Calculated properties

Q: What does MS0 give for a neutral missing Nb atom (V_Nb) (site 2 of 2) in MgZrNb2O8 (P2) (48-atom simulation cell)?
A: The total spin magnetic moment of the cell is 5 μ_B and the highest spin moment of any atom is 1.070 μ_B.